Calculated properties

Q: What does a mean-field microkinetic model on rev-vdW-DF2 (worse than guessing on published processes) give for thermal ALD of Ir on Ir(111) using Ir(acac)(CO)2 and HCHO (doses: 10 Pa for 2 s then 100 Pa for 10 s, with 5 s purges, acac: acetylacetonate) (remark: this model missed its lab check; the model has no sink for the precursor's carbon, so any that stays limits growth; no growth of Ir, with solid C favoured; that may be false, as this functional puts deposition too far uphill)?
A: The net growth per cycle (GPC) of Ir at 100 °C is 0.00 atoms/nm² and the net growth per cycle (GPC) of Ir at 200 °C is 0.071 atoms/nm².

Q: What does rev-vdW-DF2 give for the splitting of CCHCHCC* into CHCHC* and C2* on the RuAl(100) surface with aluminum as the outermost layer (remark: this method missed its lab check)?
A: The E_TS − E_IS, with the adsorbed reactant as initial state is 1.06 eV.

Q: What does harmonic transition-state theory on RPBE//rev-vdW-DF2 give for the reaction RhO(Cp)* → Rh(Cp)* + O* on Rh(111)?
A: The log10 k_fwd (s⁻¹) at 200 °C is 12.0, the log10 k_fwd (s⁻¹) at 300 °C is 12.1, the log10 k_fwd (s⁻¹) at 400 °C is 12.3 and the 300 °C reverse rate constant per site at unit coverages, log10(k/s⁻¹) is 8.7.

Q: What does PBEsol ΔSCF on r²SCAN+rVV10 geometries give for a surface O atom (bonded to H and 3 In; 0.1 Å above the adsorbate-free surface's top heavy atom) beside reacted acetic acid (split into C2H3O2 (on In) and H (on O)) on bare (111) slab of bixbyite-phase In2O3 (adsorption density 0.56 nm⁻²) (remark: other products may be lower)?
A: The BE(O 1s) relative to E_vac of the surface prior to adsorption (single-line experimental calibration) is 537.15 eV and the ΔE_B(O 1s) relative to the substrate line is 2.04 eV.

Task: estimate the harmonic transition-state theory on RPBE//rev-vdW-DF2 result for the reaction SiF2CH3* → SiFCH3* + F* on Si-terminated IrSi(011) (axes b < a < c).
Answer: log10 k_fwd (s⁻¹) at 200 °C 11.3, log10 k_fwd (s⁻¹) at 300 °C 11.5, log10 k_fwd (s⁻¹) at 400 °C 11.6 and 300 °C reverse rate constant per site at unit coverages, log10(k/s⁻¹) 6.0

Q: What does rev-vdW-DF2 give for CH2CHCH2O adsorbed on the Ru(0001) surface?
A: The net Bader charge of the adsorbate is -0.78 e, the adsorption-induced work function change at a coverage of one adsorbate per 1.02 nm² is -0.72 eV and the upper end of the adsorbate's harmonic vibrational spectrum is 3023 1/cm.

Task: estimate the ωB97M-V//ωB97X-D3(BJ) result for the breakup of the free negative ion IrOF⁻ into IrF⁻ and O fragments (remark: not checked against measurements).
Answer: dissociation energy at 0 K 6.38 eV

Task: estimate the ωB97X-D3(BJ) result for the transition state of the gas-phase silylation Nb((CH3)3CN)(N(CH3)2)3 + Si2H6 → Nb((CH3)3CN)(N(CH3)2)2(SiH3) + SiH3N(CH3)2 (on the singlet surface).
Answer: interatomic distance R(Si-N) of the incipient bond 1.86 Å and BO_Mayer(Si–N) of the forming bond 0.73